Within DFT (r2SCAN), Si2N2IBr in Pc is found to have an ε_elec from r2SCAN of 3.81. Within DFT (r2SCAN), NaAlF4 in P21/m is found to have a low-frequency dielectric constant of 7.9.